First-principles data

1. Ba2CuScO4 [P4/mmm, no. 123]: phonons at Γ and the response to a field (r2SCAN+U) static relative permittivity supplied to AMSET 18.2, effective PO phonon energy ħω_PO 47 meV
2. ZnBe2Te3 [Cc, no. 9]: phonons at Γ and the response to a field (r2SCAN+rVV10) static relative permittivity supplied to AMSET 9.0, effective PO phonon energy ħω_PO 35 meV
3. CdZn3S4 [P-43m]: phonons at Γ and the response to a field (r2SCAN+rVV10) static relative permittivity supplied to AMSET 8.6, effective PO phonon energy ħω_PO 41 meV
4. SrAlSiN3 [P21, no. 4]: phonons at Γ and the response to a field (r2SCAN) static relative permittivity supplied to AMSET 11.9, effective PO phonon energy ħω_PO 64 meV
5. germanium ditelluride [I-42d, no. 122]: phonons at Γ and the response to a field (r2SCAN+rVV10) static relative permittivity supplied to AMSET 14.9, effective PO phonon energy ħω_PO 9 meV
6. BeAs2 [I4122, no. 98]: phonons at Γ and the response to a field (r2SCAN) static relative permittivity supplied to AMSET 19.0, effective PO phonon energy ħω_PO 49 meV
7. ordered GeSe0.875S0.125 [P-1, no. 2]: phonons at Γ and the response to a field (r2SCAN+rVV10) static relative permittivity supplied to AMSET 18.9, effective PO phonon energy ħω_PO 26 meV
8. rock-salt MgSe [Fm-3m]: phonons at Γ and the response to a field (r2SCAN) static relative permittivity supplied to AMSET 17.2, effective PO phonon energy ħω_PO 39 meV
9. Sr2ZnS3 [Pnma, no. 62]: phonons at Γ and the response to a field (r2SCAN+rVV10) static relative permittivity supplied to AMSET 11.4, effective PO phonon energy ħω_PO 35 meV
10. 2H-LiNbSe2: phonons at Γ and the response to a field (r2SCAN+rVV10) static relative permittivity supplied to AMSET 15.7, effective PO phonon energy ħω_PO 45 meV
11. KCuZrS3 [Cmcm]: phonons at Γ and the response to a field (r2SCAN) static relative permittivity supplied to AMSET 35.7, effective PO phonon energy ħω_PO 31 meV
12. Al2SnTe [I-42d, no. 122]: phonons at Γ and the response to a field (r2SCAN) static relative permittivity supplied to AMSET 13.5, effective PO phonon energy ħω_PO 30 meV